First-principles data

Compound; Space group; System; Functional; Remark; Result
4H-SiC; P6₃mc; Ga_{Si}–C_{Si} center, most stable geometry for each charge state; HSE06; "its two charges lie on unlike sites or axes; not checked against measurements"; "acceptor level (-1/0) above E_v 0.52 eV; pressure coefficient of ε(0/-1) − E_V 0 meV/GPa; linear pressure coefficient of E_CBM − ε(0/-1) 2 meV/GPa"
vacancy of B beside O on N's site in free-standing monolayer h-BN; -; -; dielectric-dependent range-separated hybrid r²SCAN; such values missed their lab check; "acceptor level (-1/0) above E_v 4.28 eV; (0/-1) transition level referenced to vacuum -3.56 eV"
AlAs; -; Hᵢ, spin state with total moment 0 μB for defect charge +1 and 1 μB for defect charge 0; HISS; "one charge is never the lowest (negative U); this method missed its lab check"; "donor level (0/+1) above E_v 1.91 eV; donor level (0/+1) below E_c 0.47 eV"
Al₂SbAs; P4̄m2; vanadium on the Al site, chemically ordered alloy; HSE06; "spin-orbit coupling matters here, and is left out; less sure for a partly filled d or f shell; this method missed its lab check"; "acceptor level (-1/0) above E_v 0.98 eV; acceptor level (-1/0) below E_c 0.36 eV"
GaAs; -; Vac_{As}–Te_{As} center, spin state with total moment 1 μB for defect charge +1 and 0 μB for defect charge 0; DD-r²SCAN; one charge is never the lowest (negative U); "donor level (0/+1) above E_v 0.41 eV; donor level (0/+1) below E_c 0.94 eV"
diamond cubic Si; Fd-3m; As on Si's site next to interstitial Cl, net spin 0 μB at charge +2 and 1 μB at charge +1; HISS; "one charge is never the lowest (negative U); the pair isn't bound at some charges; this method missed its lab check"; "double donor level (+1/+2) above E_v 0.84 eV; double donor level (+1/+2) below E_c 0.58 eV"
In₃AlAs₄; P4̄3m; Ir_{In}, chemically ordered alloy; HSE06; "spin-orbit coupling matters here, and is left out; less sure for a partly filled d or f shell"; "donor level (0/+1) above E_v 0.48 eV; donor level (0/+1) below E_c 0.56 eV"
Si₂CN₄; Aea2; Ag_{C}; HSE06; "less sure for a partly filled d or f shell; the host's gap may be too narrow"; "donor level (0/+1) above E_v 1.44 eV; donor level (0/+1) below E_c 4.34 eV; acceptor level (-1/0) above E_v 2.09 eV; acceptor level (-1/0) below E_c 3.70 eV; double acceptor level (-2/-1) above E_v 2.80 eV; double acceptor level (-2/-1) below E_c 2.98 eV"